Heusler Co₂MnSi [No. 225], [110]–[001] shear strain: +4.5%; AM05; calculated VBM–CBM gap: 0.00 eV [measured: unstrained Co2MnSi (full-Heusler, Fm-3m): band gap 0 eV (metallic, no gap)]
h-boron nitride, (0001) biaxial strain, ε_∥ = +2.4%, ε_⊥ = 0; GW (G0W0@PBE); calculated VBM–CBM gap: 4.87 eV [measured: unstrained BN (hexagonal, P63/mmc): band gap 6.4 eV (approximate)]